Simulation summary

Task: estimate the r²SCAN+rVV10 result for a top Zr atom (originally bonded to 6 F) carrying 4 I (the surface has 4 F fewer) on ZrF$_4$ (amorphous) (lateral cell area of 1.39 nm²) (remark: one site of one small amorphous model).
Answer: net Bader charge on the Zr atom 2.23 e, sum of the Bader charges of the ligands -1.89 e, outward shift of the Zr atom 1.46 Å, length of the shortest bond between Zr and a surface atom 2.14 Å and number of bonds still linking the Zr atom to the surface 2